AM05 predicts that ordered Al0.8Ga0.2As (space group Imm2, No. 44) (remark: doubtful: it includes the strain energy of another functional's geometry) has an energy of formation of -0.38 eV/atom.